DFT results

r2SCAN meta-GGA run on lanthanum iridium oxide (LaIrO4) (space group P2_1/c), (100)-oriented surface, slab: large finished: r2SCAN E_ad(CH3) = -0.40 eV
r2SCAN meta-GGA run on Ti2Co21B6 (space group Fm-3m), (111) surface, slab: large finished: r2SCAN E_ad(CH3) = 0.33 eV
r2SCAN meta-GGA run on MgPt4Cu intermetallic (space group Cmmm), (131)-oriented surface finished: r2SCAN E_ad(CH3) = 0.41 eV
r2SCAN meta-GGA run on zirconium copper silicide (ZrCu2Si2) (space group I4/mmm) finished: r2SCAN E_ad(CH3) = 0.36 eV